| compound | space group | functional | heat of formation [eV per atom] |
|---|---|---|---|
| monoclinic Hf$_2$SnO$_6$ | P2$_1$/c | r²SCAN+rVV10 | -3.19 |
| triclinic Zn$_2$MnSnO$_6$ | P1 | r²SCAN+U+rVV10 | -1.81 |